DFT results

francium ruthenium fluoride (FrRuF6) (space group R-3m), (11-20) surface plane, 8.1-Å-thick slab by HSE06 hybrid DFT → calculated Eg 3.9 eV
Pd3CuO (space group Pm-3m) by r2SCAN meta-GGA → DOS within ~0.4 eV of EF 0.522 states/eV per atom
MnPt4Ni5 (space group P4/m), neutral Pt vacancy, 30-atom cell by r2SCAN meta-GGA → DOS within ~0.4 eV of EF 0.895 states/eV per atom, near-EF spin polarization -48.06 %, total spin magnetic moment of the cell 27.01 Bohr magnetons, largest atomic spin magnetic moment 3.824 Bohr magnetons
ordered Mg2.5Zn0.5Cu2(101) surface (space group P4/mmm), 9.2-Å-thick slab by HSE06 hybrid DFT (remark: doubtful: it includes the strain energy of another functional's geometry) → surface formation energy 1.1 J/m²
Ta-W-Mo compound Ta2W3Mo2 (space group R-3m) by DFT (PBEsol) → mean atomic volume 16 Å³/atom
Ce-Pd-In compound CePdIn4 (space group Cmcm) by PBEsol+D3(BJ) (remark: doubtful: differences from other cells or methods may come from unequal k-meshes, smearings or other settings) → near-EF spin polarization 57.60 %
indium gallium phosphide (In6GaP7) (space group R3) by TPSS → calculated largest gap near EF 0.842 eV, calculated energy separation between the highest filled and lowest empty states 0.842 eV
Ga2AlP2Sb(010) surface (space group Cm), 4.0-Å-thick slab by HSE06 hybrid DFT → CBM depth below vacuum 3.4 eV